First-principles data

compound & space group & case & theory & remark & result \\
\hline
hydrogenated a-SiCN containing 21 atom % H (Si$_{46}$N$_{32}$C$_{26}$H$_{28}$ supercell) & - & reaction Si-H + H2 → Si-H + H2 of one molecule with one Si-H bond, one site selected for low TS energy, d(Si–H) = 1.47 Å, attacked Si with 1 H, 2 N and 1 C neighbors, leaving H with 1 Si & r2SCAN+rVV10 & barely checked against measurements; the glass is a bond-switching model; this glass's gap and easiest reactions may be those of defects; probably about 0.2 eV too low, to judge by coupled cluster on molecules; the highest of 2 saddles; the H passes by way of another atom & transition-state energy (relative to the free gas and the empty glass) 2.20 eV; activation barrier (from the molecule's lowest state beside the bond) 1.33 eV \\
hydrogen interstitial defect in amorphous In-Sn-Zn oxide of metal composition In:Sn:Zn = 1:1:1 & - & 150-atom model no. 3 & HISS + transition-state theory with r2SCAN prefactors & a learned potential made the glass; the activation energy is too high, to judge by measurements on In-Ga-Zn oxides & activation energy of the defect's diffusivity (charge +1, 100 to 400 °C) 1.07 eV; log10 of the diffusivity's Arrhenius prefactor in cm²/s (charge +1, 100 to 400 °C) -3.2 \\
amorphous HfO$_2$ with 6.7 OH groups/nm² & - & surface O atom (bonded to 2 H and Hf; donating an H bond to O; 0.1 Å below the adsorbate-free surface's top heavy atom) beside reacted SiMeCl3 (split into CH3Cl2Si (on O) and Cl (on Hf)), coverage 0.84 × 10¹⁴ cm⁻² & r2SCAN on r2SCAN+rVV10 geometries & one small patch, and a learned potential made the glass; other products may be lower & Bader charge of O (ground state) -1.32 e; Bader charge of O (with the core hole, counting its charge) -0.84 e \\
H diffusion toward the bulk at the (100) face of Ni in its ferromagnetic state & - & 1.8 H atoms/nm², from the lowest-energy site within 2.15 Å below the surface to the lowest-energy site at a depth of 2.15–4.3 Å & BEEF-vdW on rescaled rev-vdW-DF2 geometries & the same calculation in rev-vdW-DF2 missed its lab check & overall barrier (without zero-point energy) 0.33 eV \\
Ru(0001) with one hcp-bound O atom per four top-layer Ru atoms (2×2 periodicity) & - & Br atom (bonded to 3 Ru of the surface) of reacted TiBr4 (split into Br3Ti (on O and Ru) and Br (on Ru)), coverage 0.99 × 10¹⁴ cm⁻² & RPBE ΔSCF on r2SCAN+rVV10 geometries & not checked against measurements; other products may be lower & core-level Br 3d5/2 binding-energy shift (relative to Br bonded to Ti in gaseous TiBr4, after adding the adsorbate-free surface's work function) -1.68 eV \\
MgO & - & nitrogen incorporated on the oxygen sublattice (N$_\text{O}$), charge state q = 0, spin S = 1/2 & PBEsol (partly with r2SCAN force constants) + T-matrix & not checked against measurements; leaves out scattering by the defect's spin or reorientation; the change in the bonds probably reaches beyond the atoms calculated; sensitive to a small gap between the defect's levels & lowest resonant phonon-scattering frequency (sharp or broad, from the scattering phase shifts) 10 THz \\
reaction 1/2 [NiCl2]2(g) + 6 SiH3Cl(g) → NiSi2(s) + 4 SiH2Cl2(g) + 5 H2(g) & - & - & RPBE//rev-vdW-DF2 & this method missed its lab check, putting depositions too far uphill & electronic reaction energy -3.19 eV; reaction free energy with each gas at 1 bar (200 °C) -4.22 eV; reaction free energy with each gas at 1 bar (300 °C) -4.41 eV; reaction free energy with each gas at 1 bar (400 °C) -4.60 eV \\
amorphous In-Ga-Zn oxide (In:Ga:Zn = 4:1:1) & - & In atom (bonded to 5 O; 3.03 Å from the defect) at interstitial H (charge +1; as a hydroxyl; nearest metals In at 2.6 Å, In at 2.7 Å, In at 2.7 Å, In at 3.0 Å and In at 3.1 Å) & DFT-r2SCAN & not checked against measurements; a learned potential made the glass; without the cell's charged background, about 0.2 eV higher per unit of positive charge; with the core hole its sign may differ & initial-state In 1s binding-energy shift (relative to its element's mean in the defect-free film) -0.05 eV; initial-state In 1s binding-energy shift (relative to the same atom without the defect) 0.11 eV \\
Si$_2$CN$_4$ & Aea2 & manganese incorporated on the silicon sublattice (Mn$_\text{Si}$) & DFT-HSE06 & this method missed its lab check on levels & zero phonon line (hole capture at charge -2) 3.03 eV; relaxation energy (hole capture at charge -2) 0.93 eV; mean phonon energy (hole capture at charge -2) 93 meV; classical barrier to nonradiative capture (hole capture at charge -2) 1.19 eV; emission peak if radiative (hole capture at charge -2) 2.10 eV; emission width at 300 K (hole capture at charge -2) 0.71 eV \\
Ti-site Ga in amorphous TiSi & - & average over sites & PBEsol on r2SCAN geometries & not checked against measurements; a learned potential made the glass; some hops end in hardly any well; only 2 sites gave a value; sites were chosen for an easy hop of the host's atom & barrier to hop into a neighbouring Ti vacancy 0.10 eV \\
bixbyite In$_2$O$_3$ & Ia$\bar{3}$ & aluminum–molybdenum complex (Al$_\text{In}$–Mo$_\text{In}$), charge +2, spin 1/2, on the In site with 6 O at a mean 2.18 Å and the In site with 6 O at a mean 2.19 Å, about C1 symmetry, nucleus: In with 6 O at 2.15 to 2.42 Å, 3.43 Å from the atom with the most spin & r2SCAN on HSE06 geometries & rough, as it's sensitive to the k-mesh; the isotropic part lacks core polarization & isotropic ¹¹⁵In hyperfine coupling a 55.6 MHz; axial ¹¹⁵In hyperfine coupling b (A∥ = a + 2b) 0.87 MHz \\
amorphous In-Ga oxide (In:Ga = 1:1) & - & O atom (bonded to 2 In and 2 Ga; 2.79 Å from the defect) at an O vacancy with one H 3.2 Å away (charge -1; as H on metal; the missing O was bonded to 1 In and 2 Ga; the metals nearest to the vacant site are In at 1.7 Å, Ga at 1.7 Å, Ga at 2.2 Å, Ga at 2.6 Å and Ga at 3.5 Å) & LAK on r2SCAN geometries & such values missed their lab check; a learned potential made the glass; metals trap two of the electrons, and in HSE06 such forms are almost never as stable as charge +1; includes a lasting rearrangement of the glass & quadrupole coupling C_Q of ¹⁷O -2.62 MHz \\
amorphous In-Ga-O with In:Ga = 1:5 & - & O atom (neighbours Ga at 1.83 Å (which has 4 O), Ga at 1.86 Å (4 O), Ga at 1.93 Å (4 O); 2.45 Å from the defect) at interstitial H (charge -1; as H on metal; nearest metals Ga at 1.7 Å, Ga at 1.8 Å, Ga at 2.7 Å, Ga at 3.2 Å and Ga at 3.2 Å) & LAK on r2SCAN geometries & such values missed their lab check; a learned potential made the glass; usually not the lowest form at this charge & quadrupole coupling C_Q of ¹⁷O 5.16 MHz; field-gradient asymmetry η 0.69 \\
COH adspecies on the Al termination of NiAl(100) & - & - & r2SCAN+rVV10//rev-vdW-DF2 & the same calculation in rev-vdW-DF2 missed its lab check; some starts fell apart, so it may be short-lived & formation energy (against CH4(g), H2O(g) and H2(g)) 1.94 eV \\
rutile SnO2 & P42/mnm & N on O's site, net spin 2 μB at charge +1 and 1 μB at charge 0 & DFT-HSE06 & one charge is never the lowest (negative U); such energies were too low in their lab check & vertical emission energy if radiative (electron capture at charge +1) 1.21 eV; vertical photoionization energy (hole release from charge +1) 1.65 eV \\
Ni$_2$Si & Pnma & manganese incorporated on the silicon sublattice (Mn$_\text{Si}$) & RPBE on r2SCAN geometries & not checked against measurements & solution energy (against bulk Mn and bulk Si) 1.24 eV \\